[MN12-SX] SrO (P6₃/mmc, hexagonal), on the lattice of BaO: theoretical E_g = 3.2 eV [experimental value: unstrained SrO (Fm-3m): band gap 5.8 eV]
[PBEsol+D3(BJ)] half-Heusler ZnLiAs: theoretical E_g = 0.6 eV [experimental value: band gap 1.51 eV]
[MVS] NaH₂N (P4̄2₁m, tetragonal): theoretical E_g = 3.6 eV
[r2SCAN meta-GGA] Nb₂C (P3̄m1, trigonal), +2.4% biaxial strain in the (10-10) plane, other dimensions held: theoretical E_g = 0.0 eV [experimental value: unstrained NbC0.5 (alloy, orthorhombic): band gap 0 eV (a metal, no gap)]
[r2SCAN meta-GGA] Cd₆S₅Te (P3m1, trigonal): theoretical E_g = 0.2 eV
[HSE12s] Pt₆VTa (Cmmm, orthorhombic): theoretical E_g = 0.0 eV
[evGW0@r2SCAN] AlB₂N₃ (P3m1, trigonal), +2% biaxial strain in the (11-20) plane, other dimensions held: theoretical E_g = 4.7 eV
[HSE06 hybrid DFT] Ra2LaRuO6 (Fm-3m) (remark: not the ground state): theoretical E_g = 2.2 eV
[HISS] BiCaO₃ (R3, rhombohedral): theoretical E_g = 3.6 eV
[DFT (PBEsol)] VTa₂C₂Si (I4mm, tetragonal): theoretical E_g = 0.0 eV
[HSE06 hybrid DFT] MoNb₂Hf (Immm, orthorhombic): theoretical E_g = 0.0 eV
[DD-r2SCANH+SOC] ordered Mg₁.₅Zn₀.₅SnO₄ (R3̄m, rhombohedral): theoretical E_g = 4.4 eV
[r2SCANh] GeS₂ (Pnnm, orthorhombic), on the lattice of PbS2: theoretical E_g = 1.2 eV [experimental value: unstrained GeS2 (phase not stated): band gap 3.4 eV]
[HSE06 hybrid DFT] Ti2ZrVGe2 (P-4m2): theoretical E_g = 0.0 eV
[r2SCAN meta-GGA] ordered Cs₀.₇₅K₀.₂₅AgO (P1, triclinic): theoretical E_g = 1.8 eV
[DD-RSH-CAM] Ca₄H₆BrCl (C2/m, monoclinic): theoretical E_g = 3.4 eV